Computed values

Task: estimate the MACE-MPA-0 (machine-learned potential) result for a neutral copper-on-nickel antisite in Ni2Cu7 in P-62m (27-atom cell, Ni-rich).
Answer: formation energy -0.17 eV

Q: What does HSE06+D3(BJ) give for a neutral lead-on-calcium antisite in Ca2PbI6 in P-31m (27-atom cell)?
A: The theoretical widest gap near the Fermi level is 3.769 eV and the theoretical gap between filled and empty levels is 3.769 eV.

Q: What does r2SCAN+D3(BJ) give for an isolated sheet of HfZr2S6 in R-3 (2 layers)?
A: The cleavage energy is 0.35 J/m2.

Task: estimate the HSE06 result for In3Ga3P2Sb4 in Cm.
Answer: density of states within about 0.4 eV of the Fermi level 0.045 states/eV per atom

Q: What does PBEsol give for Ca6PdBi2 in P-62m (remark: without LO-TO splitting)?
A: The highest zone-center phonon is 221 cm-1.

Task: estimate the HSE06 result for YScInN3(1 0 0) surface in P4/nmm (9.9 Å film).
Answer: ionization potential 4.17 eV

Task: estimate the r2SCAN result for Au6Ag5Ge in C2/m.
Answer: volume 17.4 Å³/atom

Task: estimate the PBEsol result for TiCo2P2(11-20) surface in P-3m1 (5.4 Å film).
Answer: density of states within about 0.2 eV of the Fermi level 1.065 states/eV per atom

Q: What does r2SCAN give for BaZn2InSn(1 0 0) surface in P4/nmm (4.6 Å film)?
A: The work function is 3.47 eV.

Task: estimate the LC-ωPBE result for BaPb2Ti3O9 in Pm.
Answer: theoretical widest gap near the Fermi level 8.456 eV and theoretical gap between filled and empty levels 8.456 eV

Task: estimate the BEEF-vdW result for In2Sn in C2/m.
Answer: density of states within about 0.2 eV of the Fermi level 0.467 states/eV per atom

Q: What does optB88-vdW give for an isolated sheet of SnPt2Se6 in P-31m (2 layers)?
A: The ionization potential is 5.75 eV.

Task: estimate the r2SCAN result for a thin film exposing the (100) face of Pd2AuIn2 (about 11 Å thick (on the ordered crystal's own axes), with Cu for the outermost In).
Answer: work function 4.36 eV

Q: What does PBEsol+DMFT give for CaYRh4Sn2(11-20) surface in P-6m2 (4.4 Å film)?
A: The largest lasting moment of a d shell in the paramagnet is 0.118 μB, the largest instantaneous moment of a d shell is 1.156 μB and the mass enhancement of the quasiparticles is 1.146.

Q: What does r2SCAN+SOC give for Y2Cu3Al2 in C2/m?
A: The volume is 18.2 Å³/atom.

Q: What does LDA give for a silver-for-copper substitution in Pt3CuAl2 in P4/mmm (1 in 4) (remark: doubtful: it includes the strain energy of another functional's geometry)?
A: The substitution energy is 0.42 eV.

Task: estimate the HSE06 result for a vanadium-for-zirconium substitution in ZrTaO4 in P-1 (1 in 6) (remark: doubtful: the result may have an error that comes from the set-up or the analysis).
Answer: spin polarisation near the Fermi level 60.16 % and net spin moment of the cell 0.982 μB

Task: estimate the HSE06 result for rock-salt InP in Fm-3m (remark: doubtful).
Answer: density of states within about 0.4 eV of the Fermi level 0.326 states/eV per atom

Q: What does r2SCAN give for a neutral Te-on-Se antisite in Cd4SSeTe2 in P-4m2 (32-atom cell)?
A: The mean outward shift of the defect site's first shell of neighbours is 0.132 Å and the largest shift of a host atom is 0.134 Å.

Q: What does HSE12s+SOC give for BaCaZnP2(1 0 0) surface in Cmc21 (8.3 Å film)?
A: The theoretical band gap is 1.40 eV.

Q: What does HSE06 give for Pb substituting for Cu in AgCuCdSiTe4 in I-4 (12.5% Pb)?
A: The theoretical gap between filled and empty levels is 0.000 eV.

Task: estimate the r2SCAN result for Hf4TiC2N3(0 1 0) surface in Immm (9.0 Å film).
Answer: mean distance to the nearest neighbour 2.169 Å, distance between the film's outermost nuclei 6.927 Å and shortest distance between two atoms 1.980 Å

Q: What does r2SCAN+rVV10+SOC give for an isolated sheet of HfTaS2Se2 in C2/m (4 layers)?
A: The cleavage energy is 0.39 J/m2.

Q: What does HSE06 give for the (11-20) surface of Al5P2As2Sb in R3m (8.0 Å film)?
A: The electron affinity is 4.09 eV.

Q: What does r2SCAN give for a neutral scandium monovacancy in SrSc2O4 in Fd-3m (56-atom cell, from the pure elements) (remark: doubtful: it includes the strain energy of another functional's geometry)?
A: The formation energy is 14.47 eV.

Q: What does HSE06 give for Pb2SnSTe2(11-20) surface in P3m1 (11.0 Å film)?
A: The mean distance to the nearest neighbour is 2.829 Å, the distance between the film's outermost nuclei is 9.174 Å and the shortest distance between two atoms is 2.452 Å.

Task: estimate the PBEsol+D3(BJ) result for Mg2Si3O8 in C2/m (remark: doubtful: it includes the strain energy of another functional's geometry).
Answer: formation energy -2.93 eV/atom

Task: estimate the rev-vdW-DF2 result for Zr3S2Se4 in R3.
Answer: formation energy -1.48 eV/atom

Q: What does LDA give for RuBiO4(0 0 1) surface in P21/c (11.0 Å film)?
A: The density of states within about 0.2 eV of the Fermi level is 0.508 states/eV per atom.

Task: estimate the optB88-vdW result for a neutral Ir vacancy in Ir2Zn2B in P4/mbm (40-atom cell).
Answer: density of states within about 0.4 eV of the Fermi level 0.308 states/eV per atom

Q: What does TASK give for CdZn3SnO6 in R3m?
A: The theoretical widest gap near the Fermi level is 0.916 eV and the theoretical gap between filled and empty levels is 0.916 eV.

Q: What does HSE06 give for Pt3AuZn4(1 1 0) surface in P4/mmm (6.0 Å film)?
A: The work function is 4.65 eV.